Computed values

HSE06 predicts that InCdTlI2Br4 (space group #5) has an E_f of -0.94 eV per atom. SCAN+rVV10 gives CsBe4As3 (space group P4/mmm) an E_f of -0.34 eV per atom. HSE06 predicts that Cu4Ni2PtRh (space group #42) has an E_f of -0.07 eV per atom. rev-vdW-DF2 predicts that Ti2IrGe5 (space group C222) (remark: doubtful: it includes the strain energy of another functional's geometry) has an E_f of -0.24 eV per atom. HSE06 gives RuAl2 (space group #123) (remark: doubtful: it includes the strain energy of another functional's geometry) an E_f of -0.73 eV per atom. RPA@r2SCAN predicts that GaSbNP (space group #156) has an E_f of 0.14 eV per atom. HSE06 predicts that ZnNiTe (space group #129) has an E_f of -0.24 eV per atom. r2SCAN gives ordered TiPtAgIn0.5Al0.5 (space group #115) an E_f of -0.55 eV per atom. vdW-DF3-opt2 predicts that AuGeP2 (space group #122) has an E_f of 0.04 eV per atom. MACE-MPA-0 (machine-learned potential) predicts that ZrGeO4 (space group #109) has an E_f of -2.54 eV per atom. HSE06 predicts that Nb3Hg (space group Pm-3n) has an E_f of 0.10 eV per atom. revTPSS gives Fe2LaC2 (space group #139) (remark: doubtful: it includes the strain energy of another functional's geometry) an E_f of -0.28 eV per atom. r2SCAN+D4 predicts that BiLaRb2S4 (space group #10) has an E_f of -1.61 eV per atom. mBEEF gives InAgSiSe4 (space group #82) an E_f of -0.47 eV per atom. PET-OMat-S (machine-learned potential) gives HgZn3S2Te2 (space group R3m) an E_f of -0.45 eV per atom. vdW-DF3-opt2 predicts that ordered Ga0.75Al0.25As0.25P0.75 (space group #25) has an E_f of -0.42 eV per atom. r2SCAN+rVV10 gives ordered AgInS0.5Se1.5 (space group #5) an E_f of -0.53 eV per atom. PBEsol gives ordered Zr0.5Ti0.5O (space group #150) an E_f of -2.71 eV per atom. r2SCAN+rVV10 predicts that In4NP2As (space group #6) has an E_f of -0.20 eV per atom. vdW-DF-C09 predicts that AgPd2V (space group #123) has an E_f of -0.18 eV per atom. HSE06 gives MnAu2GeS4 (space group #82) an E_f of -0.38 eV per atom. optPBE-vdW gives BaLaNi2Bi2 (space group P-3m1) an E_f of -0.59 eV per atom. r2SCAN+SOC gives AuCu2VSe4 (space group P-42m) an E_f of -0.48 eV per atom. MACE-MPA-0+D3(BJ) (machine-learned potential) predicts that Mg4KSb3 (space group #166) has an E_f of -0.42 eV per atom. HSE06 predicts that Tl2LiIrCl6 (space group I4/m) has an E_f of -1.08 eV per atom. BEEF-vdW predicts that ZrY2C2N (space group #12) has an E_f of -0.82 eV per atom. PET-OMat-S+D3(BJ) (machine-learned potential) predicts that SnK2SeTe (space group #11) has an E_f of -0.85 eV per atom. SCAN predicts that RuNbGe (space group #187) has an E_f of -0.51 eV per atom. r2SCAN predicts that InB3N3As (space group #156) has an E_f of -0.06 eV per atom. HSE06 predicts that Ba2SeH2 (space group #164) has an E_f of -1.25 eV per atom. LDA predicts that Hf3Si (space group #221) has an E_f of -0.37 eV per atom. LAK predicts that AlB4Sb5 (space group #160) (remark: doubtful: it includes the strain energy of another functional's geometry) has an E_f of 0.36 eV per atom.